Calculated properties

DFT-r2SCAN predicts that a Zn atom (with a share of the trapped electrons; neighbours O at 1.96, 2.10 and 2.49 Å; nearest metal Ga at 2.60 Å; 2.11 Å from the defect) at an O vacancy holding one H (charge -1; as H on metal; the missing O was bonded to 2 In and 2 Zn; nearest metals Zn at 1.8 Å, In at 2.1 Å, Zn at 2.1 Å, In at 2.4 Å and Ga at 3.3 Å) in amorphous InGaZnO4 generated with a cooling rate of 270 K/ps (remark: such values missed their lab check; a learned potential made the glass; it may ionize in a larger cell; metals trap two of the electrons, and in HSE06 such forms are almost never as stable as charge +1) has a nuclear quadrupole coupling constant C_Q of ⁶⁷Zn of 28.1 MHz and a quadrupole asymmetry parameter η of 0.78.